First-principles data

According to DFT-PBEsol, the rhombohedral ordered Cd0.8Zn0.2S0.2Se0.8 (11-20) surface (R3m, No. 160) (8.4 Å film) has a γ_surf of 0.33 J m-2.
At the PET-OMAD-S (machine-learned potential) level, the tetragonal V4N3 (100) surface (I4/mmm, No. 139) (10.1 Å film) shows a γ_surf of 1.30 J m-2.
At the MS1 level, the trigonal In6Pd2Rh (0001) surface (P-3m1, No. 164) (10.8 Å film) (remark: doubtful: it includes the strain energy of another functional's geometry) shows a γ_surf of 0.79 J m-2.
According to DFT (r2SCAN), the hexagonal Sn2Al3RhLa3 (10-10) surface (P-62m, No. 189) (19.3 Å film) has a γ_surf of 0.85 J m-2.
At the DFT (r2SCAN) level, the tetragonal AgSr2 (101) surface (I4/mcm, No. 140) (10.5 Å film) shows a γ_surf of 0.45 J m-2.
According to DFT (r2SCAN), the orthorhombic NiCo6Ti5 (001) surface (Immm, No. 71) (5.9 Å film) has a γ_surf of 2.44 J m-2.
At the BEEF-vdW level, the monoclinic ordered In0.2Ga0.8As (010) surface (Cm, No. 8) (4.1 Å film) (remark: doubtful: it includes the strain energy of another functional's geometry) shows a γ_surf of 0.45 J m-2.
At the DFT-PBEsol level, the tetragonal Sn6Ru4Ca (001) surface (I-42m, No. 121) (9.8 Å film) shows a γ_surf of 1.54 J m-2.
At the DFT (r2SCAN) level, the rhombohedral CuNi (10-11) surface (R-3m, No. 166) (6.4 Å film) shows a γ_surf of 2.00 J m-2.
According to PET-OMat-S (machine-learned potential), the trigonal VTaN (11-20) surface (P3m1, No. 156) (7.5 Å film) has a γ_surf of 2.69 J m-2.
According to HISS, the (110) surface of Ta2MoN3 (Pmc21) (8.2 Å film) (remark: doubtful: it includes the strain energy of another functional's geometry) has a γ_surf of 2.40 J m-2.
At the PET-MAD-S 1.6 (machine-learned potential) level, the tetragonal AgBaSb (100) surface (I4_1md, No. 109) (7.1 Å film) shows a γ_surf of 0.86 J m-2.
At the DFT (r2SCAN) level, the rhombohedral NiCoRhIr (11-20) surface (R3m, No. 160) (3.9 Å film) (remark: doubtful) shows a γ_surf of 2.54 J m-2.
At the MS-B86bl level, the (100) surface of NbPt3 (Pmmn) (4.6 Å film) (remark: doubtful: it includes the strain energy of another functional's geometry) shows a γ_surf of 1.97 J m-2.
According to HISS+SOC, the tetragonal RhTa (101) surface (P4/mmm, No. 123) (13.7 Å film) (remark: doubtful: it includes the strain energy of another functional's geometry) has a γ_surf of 2.44 J m-2.
At the vdW-DF2 level, the (100) surface of Ta2SnSe4 (Imm2) (5.1 Å film) (remark: doubtful: it includes the strain energy of another functional's geometry) shows a γ_surf of 0.44 J m-2.
At the DFT (r2SCAN) level, the orthorhombic Pd2MgAs (100) surface (Cmcm, No. 63) (8.3 Å film) shows a γ_surf of 0.99 J m-2.
According to MS1, the trigonal LaLi2NaP2 (11-20) surface (P-3m1, No. 164) (10.7 Å film) (remark: doubtful: it includes the strain energy of another functional's geometry) has a γ_surf of 0.89 J m-2.
At the DFT (r2SCAN) level, the tetragonal MnSrSb2 (101) surface (P4/nmm, No. 129) (8.1 Å film) (remark: not the ground state; doubtful: it includes the strain energy of another functional's geometry) shows a γ_surf of 0.68 J m-2.
According to DFT-PBEsol, the trigonal MnBaP2Se8 (10-10) surface (P-3, No. 147) (10.5 Å film) has a γ_surf of 0.13 J m-2.
According to DFT (r2SCAN), the orthorhombic Al5Zn2Ba (100) surface (Immm, No. 71) (8.5 Å film) has a γ_surf of 0.70 J m-2.
At the DFT (r2SCAN) level, the tetragonal Pt3Rh (110) surface (P4/mmm, No. 123) (3.9 Å film) shows a γ_surf of 2.17 J m-2.
At the DFT (LDA) level, the tetragonal SnTi3 (100) surface (I4/mmm, No. 139) (8.0 Å film) (remark: doubtful: it includes the strain energy of another functional's geometry) shows a γ_surf of 1.90 J m-2.
According to LDA (VWN), the tetragonal Zn5ZrMg4 (110) surface (P4/mmm, No. 123) (9.1 Å film) (remark: doubtful: it includes the strain energy of another functional's geometry) has a γ_surf of 1.09 J m-2.
At the DFT (r2SCAN) level, the tetragonal Co4LaCaAs4 (101) surface (P4/mmm, No. 123) (3.7 Å film) (remark: doubtful) shows a γ_surf of 0.98 J m-2.
According to r²SCAN+D3(BJ)-ATM, the monoclinic CaP4 (010) surface (P2_1/c, No. 14) (7.7 Å film) has a γ_surf of 0.96 J m-2.
According to vdW-DF3-opt2, the orthorhombic ordered Rb0.5Li0.5Br (100) surface (Immm, No. 71) (6.4 Å film) (remark: doubtful: it includes the strain energy of another functional's geometry) has a γ_surf of 0.33 J m-2.
At the BEEF-vdW level, the orthorhombic Mg3SSe2 (001) surface (Immm, No. 71) (11.4 Å film) (remark: doubtful: it includes the strain energy of another functional's geometry) shows a γ_surf of 0.70 J m-2.
According to DFT-PBEsol, the rhombohedral Ni2IrLa (11-20) surface (R3m, No. 160) (8.4 Å film) has a γ_surf of 1.81 J m-2.
At the DFT-PBEsol level, the (110) surface of Ti3IrRh2 (P4/mmm) (8.2 Å film) shows a γ_surf of 2.28 J m-2.
At the DFT-PBEsol level, the orthorhombic TiRb2F5 (010) surface (Immm, No. 71) (9.5 Å film) shows a γ_surf of 0.45 J m-2.
According to revTPSS, the tetragonal Al2Ru (001) surface (I4/mmm, No. 139) (16.8 Å film) has a γ_surf of 1.89 J m-2.